Simulation summary

When hexagonal Co3Ge2Hf3Si in P-6 is calculated with PBEsol, the ΔEf is -0.76 eV atom⁻¹. When trigonal CGe2SnZr2 in P3m1 is calculated with rev-vdW-DF2, the ΔEf is 0.16 eV atom⁻¹. When orthorhombic GaIn2NSb2 in Imm2 is calculated with PBE, the ΔEf is 0.10 eV atom⁻¹. We ran PBE on trigonal SSbTe2Y2 in P-3m1 and found that its ΔEf is -1.04 eV atom⁻¹. We ran WC on Cs2KAgF6 in Fm-3m and found that its ΔEf is -2.13 eV atom⁻¹. When monoclinic ordered Si0.5Ge2.5P4 in Pm is calculated with rVV10 (remark: doubtful: it includes the strain energy of another functional's geometry), the ΔEf is 0.24 eV atom⁻¹. We ran PBE on orthorhombic GeHfSiTa in Pmmm and found that its ΔEf is -0.30 eV atom⁻¹. We ran PBEsol on tetragonal AgInO in P4/mmm and found that its ΔEf is -0.26 eV atom⁻¹. We ran PBE+D3(BJ) on rhombohedral As2SeTe2 in R-3m and found that its ΔEf is -0.07 eV atom⁻¹. When monoclinic N2O3S3Tl2 in Pm is calculated with revPBE, the ΔEf is -0.19 eV atom⁻¹. When InGa2As2Sb in I-4m2 is calculated with PET-OMat-S (machine-learned potential), the ΔEf is -0.21 eV atom⁻¹. Measurements on SZn (phase not stated) find a formation enthalpy of -205.02 kJ/mol (298 K). When 4H-SZn is calculated with LDA (remark: doubtful: it includes the strain energy of another functional's geometry), the ΔEf is -0.88 eV atom⁻¹.